Calculated properties

Al0.5625Ga0.4375P0.8125Sb0.1875/AlAs0.3125P0.375Sb0.3125 interface (substrate: GaAs(001)) by HSE06+SOC → ΔE_c (second layer relative to the first layer) -0.051 eV, ΔE_v (first layer relative to the second layer) -0.156 eV, computed band gap of the first layer 1.634 eV, computed band gap of the second layer 1.427 eV
In0.3125Ga0.6875P/AlAs0.8125P0.1875 on GaAs(001) by HSE06+SOC → ΔE_c (second layer relative to the first layer) -0.211 eV, ΔE_v (first layer relative to the second layer) 0.210 eV, computed band gap of the first layer 1.960 eV, computed band gap of the second layer 1.959 eV